Computed values

We ran MACE-MPA-0 (machine-learned potential) on monoclinic Y2AgP2O (C2/m) and found that its shear modulus (Hill average) is 42.87 GPa, its Young's modulus (Hill average) is 110.2 GPa, its Poisson's ratio (Hill average) is 0.285, its longitudinal speed of sound in a polycrystal is 5.171 km/s, its transverse speed of sound in a polycrystal is 2.836 km/s and its elastic Debye temperature is 353.5 K. When orthorhombic Ba-Ca-Au-Ag compound BaCaAuAg (Amm2) is calculated with PET-OMAD-S (machine-learned potential), the shear modulus (Hill average) is 15.84 GPa, the Young's modulus (Hill average) is 41.19 GPa, the Poisson's ratio (Hill average) is 0.300, the longitudinal speed of sound in a polycrystal is 2.834 km/s, the transverse speed of sound in a polycrystal is 1.515 km/s and the elastic Debye temperature is 164.0 K. When chalcopyrite CdGeP2 (I-42d) is calculated with PET-OMAD-S (machine-learned potential), the shear modulus (Hill average) is 33.28 GPa, the Young's modulus (Hill average) is 86.46 GPa, the elastic constant C11 is 105.4 GPa, the elastic constant C12 is 58.04 GPa, the elastic constant C13 is 56.42 GPa and the elastic constant C33 is 94.34 GPa. When tetragonal Tl2ZnSiTe4 (I-42m) is calculated with DFT (PBEsol), the shear modulus (Hill average) is 15.14 GPa, the Young's modulus (Hill average) is 38.62 GPa, the elastic constant C11 is 41.14 GPa, the elastic constant C12 is 20.47 GPa, the elastic constant C13 is 18.19 GPa and the elastic constant C33 is 66.75 GPa. When TiSnS2Te2 (C2) is calculated with PET-OMat-S (machine-learned potential), the shear modulus (Hill average) is 3.61 GPa, the Young's modulus (Hill average) is 8.69 GPa, the Poisson's ratio (Hill average) is 0.205, the longitudinal speed of sound in a polycrystal is 1.681 km/s, the transverse speed of sound in a polycrystal is 1.024 km/s and the elastic Debye temperature is 99.21 K. When AuZnAl4 (I41/amd) is calculated with SevenNet-0 (machine-learned potential), the shear modulus (Hill average) is 19.09 GPa, the Young's modulus (Hill average) is 53.47 GPa, the elastic constant C11 is 108.1 GPa, the elastic constant C12 is 80.80 GPa, the elastic constant C13 is 81.26 GPa and the elastic constant C33 is 105.1 GPa. We ran PET-OMat-S (machine-learned potential) on HfAuAl (F-43m) and found that its shear modulus (Hill average) is 49.63 GPa, its Young's modulus (Hill average) is 131.8 GPa, its elastic constant C11 is 183.0 GPa, its elastic constant C12 is 100.5 GPa, its elastic constant C44 is 56.14 GPa and its Poisson's ratio (Hill average) is 0.328. We ran SevenNet-0 (machine-learned potential) on MgInBr2Cl (P4/mmm) and found that its shear modulus (Hill average) is 11.29 GPa, its Young's modulus (Hill average) is 29.94 GPa, its elastic constant C11 is 43.21 GPa, its elastic constant C12 is 19.05 GPa, its elastic constant C13 is 19.34 GPa and its elastic constant C33 is 57.28 GPa. We ran PET-OMat-S (machine-learned potential) on cubic ordered Mg0.75Zn0.25Se (P-43m) and found that its shear modulus (Hill average) is 18.50 GPa, its Young's modulus (Hill average) is 49.08 GPa, its highest zone-centre vibration of the computed cell is 297.3 cm⁻¹, its energy of mixing from ZnSe and MgSe in the F-43m structure is 8.929 meV/atom, its Poisson's ratio (Hill average) is 0.326 and its longitudinal speed of sound in a polycrystal is 4.459 km/s. When orthorhombic SrAlGaS2Se2 (Ama2) is calculated with PET-OMat-S (machine-learned potential), the shear modulus (Hill average) is 18.61 GPa, the Young's modulus (Hill average) is 46.73 GPa, the highest zone-centre vibration of the computed cell is 432.0 cm⁻¹, the energy of mixing from SrGa2S2Se2 and SrAl2S2Se2 in the Cccm structure is 0.687 meV/atom, the Poisson's ratio (Hill average) is 0.255 and the longitudinal speed of sound in a polycrystal is 3.915 km/s. We ran PET-OMat-S (machine-learned potential) on SrCo3Ga2 (P6/mmm) and found that its shear modulus (Hill average) is 50.37 GPa, its Young's modulus (Hill average) is 130.4 GPa, its elastic constant C11 is 153.6 GPa, its elastic constant C12 is 75.29 GPa, its elastic constant C13 is 77.45 GPa and its elastic constant C33 is 189.4 GPa. When monoclinic PbHg3TeSe3 (Cm) is calculated with PET-OMat-S (machine-learned potential), the shear modulus (Hill average) is 6.97 GPa, the Young's modulus (Hill average) is 19.00 GPa, the Poisson's ratio (Hill average) is 0.362, the longitudinal speed of sound in a polycrystal is 2.128 km/s, the transverse speed of sound in a polycrystal is 0.989 km/s and the elastic Debye temperature is 102.2 K. We ran MACE-MPA-0 (machine-learned potential) on monoclinic YLuNb2O8 (yttrium lutetium niobium oxide) (Cm) and found that its shear modulus (Hill average) is 38.61 GPa, its Young's modulus (Hill average) is 105.3 GPa, its Poisson's ratio (Hill average) is 0.364, its longitudinal speed of sound in a polycrystal is 5.929 km/s, its transverse speed of sound in a polycrystal is 2.743 km/s and its elastic Debye temperature is 368.3 K. We ran PET-MAD-S 1.6 (machine-learned potential) on Pd6Ag2B (Fm-3m) and found that its shear modulus (Hill average) is 48.79 GPa, its Young's modulus (Hill average) is 131.3 GPa, its elastic constant C11 is 193.8 GPa, its elastic constant C12 is 115.2 GPa, its elastic constant C44 is 56.34 GPa and its Poisson's ratio (Hill average) is 0.345. When AlBNP (Pmc21) is calculated with PET-OMAD-S (machine-learned potential), the shear modulus (Hill average) is 81.19 GPa, the Young's modulus (Hill average) is 208.2 GPa, the Poisson's ratio (Hill average) is 0.282, the longitudinal speed of sound in a polycrystal is 9.464 km/s, the transverse speed of sound in a polycrystal is 5.211 km/s and the elastic Debye temperature is 766.2 K. When TiWVC3 (P3m1) is calculated with SevenNet-l3i5 (machine-learned potential), the shear modulus (Hill average) is 135.8 GPa, the Young's modulus (Hill average) is 356.7 GPa, the elastic constant C11 is 489.1 GPa, the elastic constant C12 is 219.0 GPa, the elastic constant C13 is 246.8 GPa and the elastic constant C33 is 464.4 GPa.